DFT results

* Zn2SnO4 (P4122) with Hf replacing 12.5% of the Zn atoms, i.e. 3.1×10²¹ Hf atoms per cm³, dopants: neutral and periodic, site neighbors: 6 O, lattice: undoped r2SCAN, site symmetry: 1, SOC: off: r2SCAN meta-GGA (remark: not checked against measurements; another form is close in energy, and other methods may prefer it) shift of the valence band edge on doping (aligned at the host's cores) -0.087 eV, spectral weight kept by the valence band edge 66 %, share of the valence band edge on Hf 0.5 %
* Si-doped InN (P63mc, 1.39% of In sites substituted, 4.5×10²⁰ cm⁻³), neutral dopants arranged periodically, fixed undoped r2SCAN cell, without spin-orbit interaction: TASK on r2SCAN geometries (remark: not checked against measurements) shift of the valence band edge on doping (aligned at the host's cores) -0.026 eV, spectral weight kept by the valence band edge 96 %, share of the valence band edge on Si 0.1 %, shift of the conduction band edge on doping (aligned at the host's cores) -0.036 eV, spectral weight kept by the conduction band edge 99 %, share of the conduction band edge on Si 0.4 %
* rutile GeO2 (P42/mnm) doped with Cl on 1.04% of the O sites (7.5×10²⁰ cm⁻³), neutral dopants arranged periodically, fixed undoped r2SCAN cell, without spin-orbit interaction: LAK on r2SCAN geometries (remark: not checked against measurements) shift of the valence band edge on doping (aligned at the host's cores) -0.016 eV, spectral weight kept by the valence band edge 98 %, share of the valence band edge on Cl 0.6 %, shift of the conduction band edge on doping (aligned at the host's cores) -0.021 eV, spectral weight kept by the conduction band edge 99 %, share of the conduction band edge on Cl 0.7 %
* bulk InP (F-43m) in which Sb substitutes for 6.25% of the P (N_Sb = 1.2×10²¹ cm⁻³), periodic doping, neutral charge state, lattice vectors held at pristine r2SCAN+rVV10 values, SOC off: HSE06 on r2SCAN geometries (remark: not checked against measurements) shift of the valence band edge on doping (aligned at the host's cores) 0.127 eV, spectral weight kept by the valence band edge 92 %, share of the valence band edge on Sb 14 %, shift of the conduction band edge on doping (aligned at the host's cores) 0.070 eV, spectral weight kept by the conduction band edge 94 %, share of the conduction band edge on Sb 1.9 %
* crystalline InGaZnO4 (R3m) containing 7.7×10²⁰ cm⁻³ of substitutional Pb on 6.25% of the Zn positions, crystalline, Ga and Zn in distinct layers, ordered neutral dopants, lattice constants fixed at pristine r2SCAN values, dopant site symmetry m, SOC neglected: LAK on r2SCAN geometries (remark: not checked against measurements) shift of the valence band edge on doping (aligned at the host's cores) -0.040 eV, spectral weight kept by the valence band edge 93 %, share of the valence band edge on Pb 0.2 %
* cubic SrTiO3 (Pm-3m) with Zr on 6.25% of the Ti sites (1.0×10²¹ cm⁻³), periodic array of neutral dopants, at the undoped r2SCAN lattice, no spin-orbit coupling: TASK on r2SCAN geometries (remark: not checked against measurements; forms that distort the whole host were lower) shift of the valence band edge on doping (aligned at the host's cores) -0.023 eV, spectral weight kept by the valence band edge 100 %, share of the valence band edge on Zr 0.0 %, shift of the conduction band edge on doping (aligned at the host's cores) 0.045 eV, spectral weight kept by the conduction band edge 84 %, share of the conduction band edge on Zr 0.6 %
* heavily doped InSb (F-43m) with 6.25% substitution of In by Be ([Be] = 9.0×10²⁰ cm⁻³), periodic doping, neutral charge state, lattice vectors held at pristine r2SCAN+rVV10 values, SOC off: LAK on r2SCAN geometries (remark: not checked against measurements) shift of the valence band edge on doping (aligned at the host's cores) 0.061 eV, spectral weight kept by the valence band edge 97 %, share of the valence band edge on Be 0.7 %, shift of the conduction band edge on doping (aligned at the host's cores) 0.087 eV, spectral weight kept by the conduction band edge 99 %, share of the conduction band edge on Be 2.0 %
* S-substituted AlN (P63mc, N-site dopant fraction 2.78%, dopant concentration 1.3×10²¹ cm⁻³), neutral dopant superlattice, lattice fixed at the undoped r2SCAN value, Cs site, without SOC: HSE06 on r2SCAN geometries (remark: not checked against measurements) shift of the valence band edge on doping (aligned at the host's cores) -0.035 eV, spectral weight kept by the valence band edge 97 %, share of the valence band edge on S 3.3 %, spin splitting of the valence band edge (minority minus majority) 0.016 eV, shift of the conduction band edge on doping (aligned at the host's cores) 0.025 eV, spectral weight kept by the conduction band edge 76 %